Computed values

hydroxylated α-cristobalite SiO2(101) with 4.9 single silanols per nm², reaction O-H* + SiMe3(NMe2) → O-SiMe2(NMe2)* + CH4 (first ligand exchange), surface cell area 1.63 nm²
functional: r²SCAN+rVV10
q_B(reacting O, TS): -1.57 e
q_B(reacting H, TS): 0.20 e
q_B(reacting Si, TS): 2.93 e
q_B(reacting C, TS): -0.38 e

C54-Si2Ti, As_{Si}
functional: RPBE
remark: not checked against measurements
P_min, lowest principal value of the elastic dipole tensor P_ij (P > 0 for expansion): 1.1 eV
middle principal value of the elastic dipole tensor P_ij (positive = expands the crystal): 2.3 eV
largest eigenvalue of the defect force-dipole tensor (positive when the defect expands the lattice): 2.6 eV

a-SiCN:H with 39 at.% H (modeled as Si36N22C28H54), reaction Si-C + HCl → Si-Cl + H-C of one molecule with one Si-C bond, one typical bond, r = 1.87 Å, θ(Si–C–X) = 105°/113°/117°, nearest neighbors of attacked Si: 1 N and 3 C, of leaving C: 2 H and 2 Si
functional: transition-state theory on r²SCAN+rVV10
remark: not checked against measurements; the glass is a bond-switching model; the highest of 2 saddles; no tunnelling or back reaction
log10 of the pre-exponential factor in s⁻¹ at 900 °C, including the zero-point contribution: 10.7

layered hexagonal (held flat) AlN with In on 33.3% of the cation sites, clamped to the wurtzite phase's (0001) plane at -3% biaxial strain, one quasi-random Al32In16N48 cell
functional: r²SCAN+rVV10
volume per cation site: 24.65 Å3
axial ratio c/a: 1.831
average biaxial film stress σ_f (compressive negative): -19.0 GPa

the gas-phase reaction LaCp2(OEt) → LaCp2 + OEt
functional: a collision-limit estimate on PBE0-D3(BJ)
remark: not checked against measurements
log10 of an upper bound on the high-pressure rate constant in s⁻¹ at 200 °C: -31.1
log10 of an upper bound on the high-pressure rate constant in s⁻¹ at 300 °C: -22.5
log10 of an upper bound on the high-pressure rate constant in s⁻¹ at 400 °C: -16.4

oxidation by aqueous H2O2 of the Si-Si bond at a (100)-like SiH2-Si edge site of the H-terminated Si10 cage model of silicon, explicit solvation by 3 extra waters, 1 molar etchant, oxidation in more than one elementary step
functional: LC-ωPBE-D3(BJ)/SMD//B3LYP-D4
remark: this method missed its lab check; a lower path may exist
Gibbs free energy of activation ΔG‡ at 25 °C for the greatest climb from the reactants or any previously reached minimum: 149.6 kJ mol⁻¹
decadic logarithm of the Eyring–Polanyi rate per bond in s⁻¹ at 25 °C with etchant at 1 mol dm⁻³: -13.4

CH2NCH2* → CH2N* + CH2* on N/Ti-terminated TiN(100)
functional: r²SCAN+rVV10//rev-vdW-DF2
remark: not checked against measurements
reaction energy with each species adsorbed separately: 1.09 eV

c-BN, F_{N}, 1×10²⁰ cm⁻³ of defects in the +2 charge state, neglecting phonon-carrier scattering
functional: r²SCAN + T-matrix and Boltzmann transport
remark: this method missed its lab check on dopants that give free carriers; the defect's scattering is probably a little low
κ_L (300 K, defect IFC perturbation only): 448 W/m·K